First-principles data

| formula | space group | system | functional | result |
|---|---|---|---|---|
| WSe2 | - | Ga substituting for W in a sheet, 1-in-12 replacement | DFT-PBEsol | substitution energy 3.7 eV |
| AuCuSnBi (11-20) surface | P3m1 | thickness t = 8.9 Å | PET-OMat-S (machine-learned potential) | surface energy 0.5 J/m² |
| rock-salt ThN | - | - | DFT-PBEsol | density of states within about 0.4 eV of the Fermi level 0.449 states/eV per atom |
| LaGeSi | F222 | - | DFT-PBE | computed band gap 0.0 eV |